Simulation summary

With non-SCC DFTB (tight binding), we obtain for wurtzite silicon carbide (initially wurtzite) an energy relative to the P63mc (form 1) phase of 8.11 meV/atom.

Calculations on 2H-zinc(II) sulfide (initially wurtzite) with MS2 (remark: doubtful: it includes the strain energy of another functional's geometry) yield an energy relative to the P63mc (form 1) phase of 1.71 meV/atom.